Computed values

formula  symmetry  case  method  remark  result
gas-phase reaction GaCl2(NCO) → GaCl2 + NCO  -  -  a collision-limit estimate on r2SCAN-D4//PBE0-D3(BJ)  not checked against measurements  log10 of an upper bound on the high-pressure rate constant in s⁻¹ (200 °C) -24.0; log10 of an upper bound on the high-pressure rate constant in s⁻¹ (300 °C) -16.6; log10 of an upper bound on the high-pressure rate constant in s⁻¹ (400 °C) -11.4
breaking of the Ge-O bond in a cluster model of GeO2, GeCl3-OGeH3, on reaction with HCl in the aqueous phase  -  reactants plus 3 explicit H2O, preformed etchant complex conc. 1 M, associative mechanism  r2SCAN-D4/SMD//B3LYP-D4  this method missed its lab check  Gibbs energy of the product complex relative to the separated reactants (25 °C) 32.6 kJ/mol
Ir vacancy at the Si-terminated IrSi(011) surface (MnP structure)  -  bulk-terminated, minimum-surface-energy termination  PBEsol + transition-state theory with r2SCAN vibrations  the same calculation in r2SCAN missed its lab check on pure metals' adatoms; the perfect crystal would probably distort at 0 K; a lower path may exist; the crystal distorts easily, so it may depend on the cell; may not be converged with the cell's size  log10 of the surface mass-transport diffusivity δD in cm³/s at 100 °C (along [100], stoichiometric crystal) -56.7; log10 of the surface mass-transport diffusivity δD in cm³/s at 300 °C (along [100], stoichiometric crystal) -39.7; log10 of the surface mass-transport diffusivity δD in cm³/s at 400 °C (along [100], stoichiometric crystal) -35.0
hydrogenated amorphous silicon carbonitride (a-SiCN:H, 39 at.% H, Si36N22C28H54 cell)  -  one Ne atom, guest stationary in the most stable position of one cell, its centre 2.54 Å from the nearest atom of the empty glass, nearest guest–host pair Ne–H at 2.55 Å  r2SCAN+rVV10  the glass is a bond-switching model  harmonic wavenumber of the guest with the glass held still (highest mode) 70 cm-1; harmonic wavenumber of the guest with the glass held still (2nd highest mode) 60 cm-1; harmonic wavenumber of the guest with the glass held still (3rd highest mode) 50 cm-1
gas-phase dissociative ionization e⁻ + InCl2(NMe3) → InCl(NMe3)⁺ + Cl + 2 e⁻  -  -  B2GP-PLYP-D3(BJ)//ωB97X-D3(BJ)  not checked against measurements  thermochemical threshold energy at 0 K 10.09 eV
germanium (100) surface, initially bare with p(2×2) buckled dimers, with 4.7 × 10¹⁴ Cl atoms/cm² adsorbed  -  reaction Cl(g) → Cl(surface), 1.28 nm^2 surface supercell  HSE06//r2SCAN+rVV10  r2SCAN+rVV10 missed its lab check on metals  mean reaction energy (from zero up to this coverage) -3.37 eV
a-Al2O3 with an OH site density of 7.2 sites/nm²  -  reaction [C2H5O]* + MoOCl4 → Cl* + [C2H5O]MoOCl3 at a full inhibitor layer of ethanol (bound by EtOH + OH* → C2H5O* + H2O; 5.4 per nm²), less one molecule per cell,, simulation cell cross-section 1.11 nm²  optB88-vdW//r2SCAN+rVV10  not checked against measurements; an unconfirmed saddle; one patch of a glass that a learned potential made; the slab has a lower form  transition-state energy (relative to the separated reactants) -0.52 eV; activation barrier (from the adsorbed state) 0.56 eV
gaseous Ru(CO)4(SMe2)  -  name: tetracarbonyl(dimethyl sulfide)ruthenium  ωB97X-D3(BJ)  -  zero-point energy 3.047 eV
RhF⁻ + O dissociation channel of electron attachment to an isolated RhOF molecule  -  -  ωB97M-V//ωB97X-D3(BJ)  not checked against measurements; a ground state's spin is unsure  thermochemical threshold energy at 0 K 2.85 eV
4H-SiC  -  diffusion of carbon-site nitrogen via carbon vacancies, path: the lowest for long-range travel within one plane, charge -1  HSE06  a rival form or path lies close; not checked against measurements  lowest principal value of the saddle's elastic dipole less the ground state's orientation average (positive if it expands the crystal) -17.4 eV; middle principal value of the saddle's elastic dipole less the ground state's orientation average (positive if it expands the crystal) 11.7 eV; highest principal value of the saddle's elastic dipole less the ground state's orientation average (positive if it expands the crystal) 22.8 eV
Si2ON2  #36  Mg_Si center  HSE06  this charge state isn't settled  distance from the Mg atom to its nearest neighbour, O (charge +4) 1.88 Å; displacement of the Mg atom from the lattice site (charge +4) 3.07 Å; distance from the Mg atom to its nearest neighbour, O (charge +2) 1.88 Å; displacement of the Mg atom from the lattice site (charge +2) 3.18 Å; distance from the Mg atom to its nearest neighbour, O (charge 0) 1.79 Å; displacement of the Mg atom from the lattice site (charge 0) 0.28 Å
amorphous In-Ga-Zn oxide (In:Ga:Zn = 3:1:2)  -  H atom (neighbours Ga at 1.55 Å (which has 3 O), In at 2.35 Å (5 O); nearest O at 2.57 and 2.70 Å) at an O vacancy holding one H (charge -1; as H on metal; the missing O was bonded to 2 In and 1 Ga; nearest metals Ga at 1.8 Å, In at 2.2 Å, In at 2.4 Å, Ga at 3.4 Å and Zn at 3.5 Å)  LAK on r2SCAN geometries  such values missed their lab check, which had only other elements; a learned potential made the glass; it may ionize in a larger cell; metals trap two of the electrons, and in HSE06 such forms are almost never as stable as charge +1  quadrupole coupling C_Q of ²H 0.091 MHz; field-gradient asymmetry η 0.08